First-principles data

| formula | symmetry | case | functional | remark | surface energy [J/m²] |
|---|---|---|---|---|---|
| monoclinic Pb3Zn2S2Te3 | Cm | (010) slab, 4.1 Å thin film | HSE06 | - | 0.2 |
| Ba2RhPdGa | P4/nmm | (101) surface, 8.5 Å film | HSE06 | doubtful: it includes the strain energy of another functional's geometry | 0.7 |
| hexagonal RuPt | P-6m2 | (11-20) slab, 5.5 Å thin film | PBEsol | - | 2.8 |
| La6AgGa | I4/mmm | (100) surface, 5.3 Å film | PBEsol | - | 0.8 |
| Sr2O5I | C2 | (001) surface, 11.3 Å film | r2SCAN | - | 0.5 |
| La3Au2Si4 | C2/m | (010) surface, 6.4 Å film | r2SCAN | - | 1.2 |
| tetragonal Rh2ZnIn5 | P4_2/m | (001) slab, 10.7 Å thin film | HSE03 | doubtful: it includes the strain energy of another functional's geometry | 1.3 |
| tetragonal CaAu2GaGe | P4/nmm | (100) slab, 4.3 Å thin film | WC | doubtful: it includes the strain energy of another functional's geometry | 0.9 |
| Ni3GeSi | P-6m2 | (11-20) surface, 9.5 Å film | SevenNet-0 (machine-learned potential) | - | 1.2 |
| monoclinic Co4PtNi8 | C2/m | (100) slab, 7.8 Å thin film | HSE06 | doubtful: it includes the strain energy of another functional's geometry | 1.8 |
| TiRhCuSn | F-43m | (110) surface, 8.8 Å film | r2SCAN+SOC | doubtful: it includes the strain energy of another functional's geometry | 1.5 |
| YPo | Fm-3m | (001) surface, 12.5 Å film | LDA | doubtful: it includes the strain energy of another functional's geometry | 0.4 |